Computed values

We ran GFN1-xTB (tight binding) on WMo2S5Te (space group P3m1) (+1% biaxial strain in the (0001) plane, other dimensions held) (remark: doubtful: it relaxed to a cell whose proportions differ from the given one's by over 8%) and found that its lowest Γ-point phonon frequency excluding acoustic modes (imaginary reported as negative) is 18.87 cm⁻¹.

We ran DFT (LDA) on Sr3YO (space group Pm-3m) and found that its lowest Γ-point phonon frequency excluding acoustic modes (imaginary reported as negative) is 105.7 cm⁻¹.